DFT results

At the harmonic transition-state theory on optB88-vdW//rev-vdW-DF2 level, the surface reaction Ru(acac)3(ads) → Ru(acac)2(ads) + acac(ads) on Ru(101̄5) at an initial Al coverage of 5.9 nm⁻² (1.69 nm² cell, acac: acetylacetonate) (remark: the same calculation in rev-vdW-DF2 missed its lab check on clean surfaces' barriers; a lower path, on which other bonds change too, may exist; may be too fast, as any rise to the separated fragments isn't counted) shows a lg(k_fwd/s⁻¹) at 200 °C of -0.8, a lg(k_fwd/s⁻¹) at 300 °C of 1.8, a lg(k_fwd/s⁻¹) at 400 °C of 3.6 and a log10 of the reaction probability per gas-surface collision at 300 °C of 0.0.